Computed values

With GGA-PBEsol, we obtain for Ge2Os2Pu (I4/mmm, #139) an average DOS within approximately ±0.2 eV of the Fermi level of 1.982 states/eV per atom, a spin polarization near E_F of 72.11 % and a maximum atom-resolved spin moment of 4.927 μB.

With GGA-PBEsol, we obtain for a two-dimensional structure of ZrSe3 (zirconium triselenide) (biaxially strained in plane by +2.4%) an ionization potential (IP) of 5.5 eV.

Calculations on NiPt3 (P63/mmc, #194) (pressurized to 8 GPa) with TASK yield an average DOS within approximately ±0.2 eV of the Fermi level of 1.553 states/eV per atom, a spin polarization near E_F of -52.03 % and a maximum atom-resolved spin moment of 0.912 μB.

Calculations on Co3Ge2Si2Zr (Pm, #6) with r²SCAN+rVV10 yield an average DOS within approximately ±0.2 eV of the Fermi level of 0.609 states/eV per atom.

Calculations on MgO6SrTaY (F-43m, #216) with HSE yield a theoretical band gap of 4.7 eV.

Calculations on RuFe2ZnC (P4/mmm) with GGA-PBEsol yield a net spin moment of 0.8 μB per atom.

Calculations on AlGaIn2Ni12 (I4/mmm, #139) with PBEsol+DMFT yield a largest persistent d-electron local moment in the paramagnet of 0.202 μB, a max. instantaneous d moment of 1.017 μB and a mass enhancement m*/m of 1.774.

With PET-MAD-S 1.6 (machine-learned potential), we obtain for AtLu3O4 (P4/mmm, #123) a G_Hill of 41.94 GPa, a VRH Young's modulus of 104.4 GPa, a C11 of 200.2 GPa, a C12 of 67.54 GPa, a C13 of 11.92 GPa and a C33 of 93.96 GPa.

With vdW-DF2, we obtain for Br6C18 (Fdd2, #43) a theoretical E_g^dir of 1.630 eV.

Calculations on AsO6SrTa (P312, #149) with GGA-PBEsol (remark: doubtful) yield a direction-averaged hole mass m_h (harmonic mean) of 5.994 m₀.

Calculations on Cr2GaNaO8 (C2/m, #12) (+1.2% equibiaxial strain in (100)) with r²SCAN yield an electron band mass of 2.42 m₀.

Calculations on C8H6Se2 (P21/c) with r²SCAN+D3(BJ)-ATM yield a theoretical band gap of 2.5 eV.

With CHGNet 0.3.0 (machine-learned potential), we obtain for MnP-type molybdenum monoarsenide (-2% equibiaxial strain in (001)) a strain energy of 4.373 meV/atom and an average in-plane stress (tensile positive) of -2.310 GPa.

Calculations on NbS3Se3Sn2 (R3, #146) with HSE yield a theoretical band gap of 0.0 eV.

Calculations on C4H8N10S8 (P-1) with DD-PBE0 yield a theoretical E_g^dir of 2.379 eV.

Calculations on α-titanium (P63/mmc, #194) (+1% equibiaxial strain in (11-20)) with GGA-PBEsol yield a theoretical band gap of 0.0 eV. Experimentally, unstrained Ti (P63/mmc) has a band gap of 0 eV (a metal, no gap).

Calculations on AsF5Fr2O (I4mm, #107) with PET-MAD-S 1.6 (machine-learned potential) yield a G_Hill of 6.42 GPa, a VRH Young's modulus of 17.65 GPa, a C11 of 49.23 GPa, a C12 of 14.43 GPa, a C13 of 13.80 GPa and a C33 of 31.34 GPa.

Calculations on GaPdPt2Sc4 (R-3m, #166) (+1.5% [0001] uniaxial strain, lateral dimensions fixed) with HISS yield a theoretical band gap of 0.0 eV.

With SOGGA11, we obtain for AgCs4O2RbSe (P4/mmm, #123) (remark: doubtful) a direction-averaged hole mass m_h (harmonic mean) of 2.783 m₀.

Calculations on S6Se2Sn3Ti (C2, #5) (pressurized to 0.5 GPa) with r²SCAN yield a lattice parameter a of 12.58 Å, a b of 7.366 Å, a cell parameter along the c axis of 7.361 Å, a density ρ of 4.442 g/cm³, a mean NN distance of 2.516 Å and a minimum distance from S to its nearest neighbors of 2.389 Å.

With EAM (force field), we obtain for Co4FeZr (F-43m, #216) a lowest optical-branch frequency at the BZ center (negative for an imaginary mode) of 57.09 cm-1.

Calculations on Cl5GaNa4 (C2/m, #12) with HSE yield a formation energy of -1.7 eV/atom.

With GGA-PBEsol, we obtain for YLuGe2O7 (C2) an electron band mass of 0.42 m₀.

With HSE, we obtain for HgSe7TeZn7 (P3m1, #156) a volume of 25 Å³ per atom.